Calculated properties

- clean θ-TaN(0001) slab terminated in Ta, ordered monolayer of the amine C8H19N (R-NH2 → RNH2*, R = octyl), areal density 3.84 nm⁻², 2-molecule supercell: rev-vdW-DF2 (remark: this kind of calculation missed its lab check) monolayer thickness (top atom of the uncoated surface to top atom of the molecules, excluding H) 9.0 Å